When Y incorporated on the Al sublattice in alpha-alumina (#167) (charge +1, spin 1/2, about C1 symmetry, nucleus: Al with 5 O at 1.79 to 2.00 Å, 2.34 Å from the atom with the most spin) is calculated with PBEsol on HSE06 geometries (remark: the sign means little, as η is near 1), the ²⁷Al nuclear quadrupole coupling constant (NQCC) is -6.67 MHz.
We ran r2SCAN on HSE06 geometries on Ge on Al's site in wurtzite AlN (P63mc) (charge 0, spin 1/2, about Cs symmetry, nucleus: Al with 4 N at 1.89 to 1.91 Å, 2.94 Å from the atom with the most spin, mean of 2 alike) (remark: this charge is never the stable one) and found that its ²⁷Al nuclear quadrupole coupling constant (NQCC) is -1.84 MHz and its atomic spin population (Voronoi partitioning) is 0.023 electrons.